With r²SCAN, we obtain for In5Y3 [Cmmm, #65] an interband contribution to ε2 at 3 eV of 15 and an interband contribution to ε2 at 5 eV of 6.9.